orthorhombic LiNiF3 [Imm2, No. 44], compare: mixture | BEEF-vdW | formation energy calculated with the BEEF-vdW functional: -2.313 eV atom⁻¹ | BEEF-vdW ensemble standard deviation of the formation energy: 0.232 eV atom⁻¹ | spread of ΔE = E − E(competing-phase mixture): 14 meV per atom | ensemble probability of stability against decomposition into its competing phases: 1 %
tetragonal K2MnAuAs [P4/nmm, No. 129] | r²SCAN+rVV10 | formation energy from the elements: -0.43 eV atom⁻¹
orthorhombic BeInPO4 [Pna21, No. 33] | r²SCAN+rVV10 | magnetic moment: 0.00 μB/atom
monoclinic PbSi2O6 [C2, No. 5] | r²SCAN | crystallographic density Dx: 4.66 g/cm3 | energy above the lowest-energy combination of other phases: 144 meV per atom | atomization energy per atom: 5.44 eV atom⁻¹
wolframite InTaO4 [P2/c], temperature: 300, bands: hse06, carriers: holes, doping: 19 | AMSET (r²SCAN's bands fitted to HSE06's, with spin-orbit coupling) | p-type carrier mobility at room temperature computed with AMSET: 7 cm²/(V s) | μh (AMSET, 300 K, second-best axis): 7 cm²/(V s) | polar optical phonon (POP) fraction of intrinsic hole scattering at room temperature: 97 % | intrinsic hole–polar-phonon scattering rate at room temperature: 89.1 per ps | hole mobility at p = 10¹⁹ cm⁻³ and 300 K (AMSET): 7 cm²/(V s) | σ (p = 10¹⁹ cm⁻³, 300 K, AMSET): 12 S/cm
orthorhombic BaAu2GeSe4 [I222, No. 23] | GGA-PBE | formation energy from the elements: -0.70 eV atom⁻¹
monoclinic Bi2O2(TeO3) [Cm, No. 8] | r²SCAN+rVV10 | formation energy from the elements: -1.29 eV atom⁻¹
β-TeI | r²SCAN+rVV10 | crystallographic density Dx: 5.46 g/cm3 | energy above the lowest-energy combination of other phases: -1 meV per atom | atomization energy per atom: 2.07 eV atom⁻¹; vs measured: density 5.57 g/cm³ (β, single crystal, observed density, direct density measurement)
zinc-blende BeSe [F-43m] | r²SCAN, quasi-harmonic to first order | average linear CTE at room temperature (r2SCAN): 7.7 ppm/K | average linear thermal expansion coefficient from 300 to 1000 K calculated with r2SCAN: 9.6 ppm/K | r2SCAN Grüneisen parameter γ at room temperature: 0.94 | thermal pressure coefficient αK_T at room temperature calculated with r²SCAN: 1.79 MPa/K
ScHf3CN3 [Pm-3m] | isotropic Eliashberg theory in PBEsol | superconducting transition temperature from isotropic Eliashberg theory: 0.7 K
hexagonal WCrP2 [P-6m2, No. 187] | r²SCAN | crystallographic density Dx: 8.69 g/cm3 | energy above the lowest-energy combination of other phases: 77 meV per atom | atomization energy per atom: 4.99 eV atom⁻¹ | density of states at the Fermi energy: 0.26 per eV per atom
NaLi2PH2 [Pmc21] | r²SCAN | formation energy from the elements: -0.44 eV atom⁻¹